Computed values

1. ordered Mg<sub>0.5</sub>Zn<sub>0.5</sub>O (Cm), 50% unlike-species pairs, Cm ordering: SevenNet-0 (machine-learned potential) V/N 12 Å³ per atom
2. K2NaCl3 (I4/mmm), -3% biaxial strain in the (001) plane, other dimensions held: PBE mean NN distance 2.955 Å, minimum first-shell coordination distance d<sub>min</sub> of Na 2.902 Å, longest center-to-vertex distance in the Na coordination polyhedron 3.005 Å
3. VMoS<sub>2</sub>Se<sub>2</sub> (P-6m2): LDA total magnetic moment per atom 0.0 μB/atom
4. BaLaScO4 (I4mm): PBE harmonic average of the effective mass of holes over crystal directions 1.512 m_0